Simulation summary

Task: estimate the optB88-vdW result for hexagonal NbSi2.
Answer: DOS within ~0.2 eV of EF 0.387 states/eV per atom

Task: estimate the PBEsol result for AlTlS2 (I-4m2, tetragonal) (remark: without LO-TO splitting).
Answer: highest optical phonon frequency at Γ 457 cm⁻¹

Q: What does r2SCAN give for PtPdTi6 (Pm-3, cubic) (+0.75% isotropic strain within the (110) plane)?
A: The density is 7.625 g/cm^3, the avg. NN distance rNN is 2.570 Å, the minimum first-shell coordination distance d_min of Pt is 2.780 Å, the distance from platinum to the furthest atom in its first coordination sphere is 2.834 Å and the relative change in the (110) interplanar spacing is -0.868 %.

Q: What does PBEsol give for GaZn2Mo (P4/mmm, tetragonal)?
A: The orientationally averaged ρλ figure of merit is 12.02 10⁻¹⁶ Ω m², the ab-plane ρ × λ is 10.14 10⁻¹⁶ Ω m², the c-axis resistivity–mean free path product is 19.11 10⁻¹⁶ Ω m² and the νH is 0.324.

Task: estimate the SCAN+rVV10 result for MoAs (P-6m2, hexagonal).
Answer: volume per atom 15.8 Å³ per atom

Q: What does r2SCAN+D3(BJ) give for YFI2 (P63/mmc) (-3% biaxial strain in the (11-20) plane) (remark: without LO-TO splitting)?
A: The highest optical phonon frequency at Γ is 320 cm⁻¹.

Task: estimate the HLE17 result for Pb3CdSTe3 (R3m).
Answer: directionally averaged hole effective mass (harmonic mean) 0.431 m₀

Q: What does PET-OMat-S+D3(BJ) (machine-learned potential) give for SnPb2Cd2S5 (R3m, rhombohedral) (fixed Mg2Pb2SnS5 cell) (remark: without LO-TO splitting)?
A: The highest optical phonon frequency at Γ is 274 cm⁻¹.

Task: estimate the AM05 result for Cu2LuYTe4 (P2/m, monoclinic) (remark: doubtful: it includes the strain energy of another functional's geometry).
Answer: formation energy -0.83 eV/atom

Task: estimate the r2SCAN0 result for CaRuO4 (I41/a).
Answer: calculated band gap 3.25 eV

Task: estimate the PBEsol result for Cu2CdSiSe4 (Pmn21) (+2% uniaxial strain along [100]).
Answer: calculated minimum direct band gap 0.360 eV

Task: estimate the PBE0 result for K2O (Pnma, orthorhombic).
Answer: calculated band gap 4.41 eV

Task: estimate the HSE06 result for Ru3Al5 (Cmm2).
Answer: DOS within ~0.2 eV of EF 0.188 states/eV per atom

Q: What does PBEsol give for Cu7Au (Fm-3m, cubic)?
A: The volume per atom is 12.1 Å³ per atom.

Q: What does PBEsol give for GaZnRhIr (F-43m, cubic) (+1.5% isotropic strain within the (110) plane) (remark: without LO-TO splitting)?
A: The highest optical phonon frequency at Γ is 224 cm⁻¹.

Task: estimate the HSE06 result for IrCsRb2Cl6 (I4/m, tetragonal).
Answer: lowest optical phonon frequency at Γ (imaginary shown as negative) -25.05 cm⁻¹